At the GGA-PBEsol level, the band of the Si-O stretch of OH bonded to Si (mixed with the bend of OH bonded to Si; motion of the slab's own bonds; the higher in wavenumber of 2 such; one mode per cell) at the reacting site before the step O-SiMe3* + SiH2Cl2 → O-SiH2Cl* + SiMe3Cl (earlier: SiMe3(NMe2) binds at O-H and loses NMe2 as HNMe2) on Q³ α-cristobalite SiO2(101) surface (4.9 SiOH nm⁻²) (1.6 nm² cell) shows a d_avg of the bonds involved in the stretching mode of 1.643 Å.

According to GGA-PBEsol, Zr at the coincidence interface of Rh(111) with β-Si3N4(0001) (one solute atom per 1.56 nm², matched at 25:3 surface cells, rotated by 30°, Si3N4 strained by 2% and 2%) (remark: not checked against measurements; an idealized interface, with no sites tried inside the Si3N4) has an E_seg at the most favorable segregation site, relative to a substitutional site in bulk Rh (negative if bound) of -1.30 eV.

At the PBEsol on r2SCAN geometries level, Zn migration by the vacancy mechanism in TiB2 in P6/mmm (on Ti's site, paired with a vacancy of Ti) (remark: not checked against measurements; may not be converged with the cell's size) shows a binding energy of the solute–vacancy pair (positive values mean binding) of -0.05 eV.

According to RPBE, a single Ag adatom at a type-A step edge (square microfacet) of Ir(111) (remark: the same calculation in r2SCAN+rVV10 missed its lab check on barriers) has a hopping activation energy on the upper side of the step, on the terrace of 0.089 eV, an Ea for hopping along the step foot of 0.301 eV, an activation energy for hopping down over the step edge, starting at the upper edge of 0.076 eV and a saddle-point energy for hopping down the step relative to the terrace-diffusion saddle point of -0.026 eV.

According to GGA-PBEsol, the band of the antisymmetric Ru-C stretch of CH bonded to two C and Ru (mixed with the skeletal bend at CH bonded to two C and Ru; 2 modes per cell) at the reacting site after the step RuCp2 → Ru(C5H5)* + C5H5* on adsorbate-free Al(111) (1.1 nm² cell) (remark: the product may have lower forms) has a d_avg of the bonds involved in the stretching mode of 2.231 Å.

According to HSE, a rhenium atom occupying a gallium lattice site (Re_Ga) in hexagonal GaN (charge +3, spin 1/2, about Cs symmetry, nucleus: N with 1 Re at 1.86 Å and 3 Ga at 2.06 to 2.14 Å, 1.86 Å from the atom with the most spin) has a ¹⁴N Fermi contact hyperfine constant of -1.68 MHz, a ¹⁴N dipolar HFCC A_dip (A∥ = A_iso + 2A_dip) of 2.83 MHz, a Voronoi spin population of the atom of 0.040 electrons and a Np↑ − Np↓ in the atom's PAW sphere of 0.013 electrons.

At the GGA-PBEsol level, orthorhombic Pca2₁ Hf0.5Zr0.5O2 ((011) film at -2% biaxial strain, one quasi-random Hf16Zr16O64 cell, uniform polarization reversal with the polar and spacer layers swapping roles) (remark: not checked against measurements) shows a ΔEsw (switching barrier) of 49.3 meV per formula unit and a half the switched polarization along c of 58.0 μC/cm2.

At the HSE06 + transition-state theory with r2SCAN prefactors level, H interstitial in amorphous In-Si-Zn-O (In:Si:Zn = 3:1:2) (mean over samples) (remark: a learned potential made the glass; the activation energy is too high, to judge by measurements on In-Ga-Zn oxides) shows an Ea(D) of the defect (q = +1, 100–400 °C) of 1.17 eV.

At the RPBE on rescaled r2SCAN geometries level, an unsupported Ø 1.01 nm nanowire with [0001] axial orientation, made of NbSi2 in P6_222, #180 (36 atoms per repeat, as Nb12Si24) (remark: not checked against measurements; partly reconstructed from the ideal cut) shows a formation energy per atom relative to the parent bulk crystal at 0 K of 0.697 eV/atom and an energy relative to bulk, normalised to the nominal surface area (T = 0 K) of 1.89 J/m2.

According to RPBE//rev-vdW-DF2, TaF* on Al3Ta(110) (Al-terminated) with 8.6 F per nm² pre-adsorbed (1.4 nm² cell) (remark: the same calculation in rev-vdW-DF2 missed its lab check on clean surfaces; the surface itself rearranges; the layer rearranges into a higher form than its reference, and a lower one may exist) has a formation energy referenced to solid Ta and gas-phase HF and H2 of 0.85 eV and an E_ads − E_ads(clean surface), positive if weaker of 1.10 eV.

According to r²SCAN, S on As's site next to interstitial H in CuAu-I ordered InGaAs2 in P-4m2 (In and Ga in alternate (001) planes (the real alloy is mostly random), charge 0, atom: As with 2 Ga at 2.45 to 2.46 Å and 2 In at 2.61 to 2.64 Å, 3.0 Å from the defect) has a ground-state partial charge on arsenic from Bader analysis of -0.70 e and a shift in the QTAIM atomic charge of As from its value in the defect-free crystal of -0.01 e.

At the HSE06 on r2SCAN geometries level, Si_i migration in MoP in P-6m2, #187 (remark: not checked against measurements; a hybrid on so coarse a k-mesh is unreliable in a metal) shows a diffusion barrier along [001] of 1.05 eV.